Ca2TeBr2 (P-3m1) was studied in r2SCAN+rVV10, where its volume per atom equals 32.2 Å³/atom.

Within r2SCAN+U, NdFeO₃ (Pnma) is found to have an n-type DOS effective mass of 4.1 m_0, an electron effective density of states (Nc) at 300 K of 2.1e+20 cm⁻³, an E(next same-spin CB) − E(lowest CB) of 0.02 eV, a hole eff. mass of 1.5 m_0, a hole DOS effective mass of 2.0 m_0 and a Nv at 300 K of 7.2e+19 cm⁻³.

Mg4PtBi (C2/c) was studied in DFT (r2SCAN), where its product of resistivity and electron mean free path along the least favourable axis equals 29.4 ×10⁻¹⁶ Ω m².

Eu₂Zn(BO₃)₂ (C2/m) was studied in DFT (r2SCAN), where its electron effective mass equals 0.55 m_0.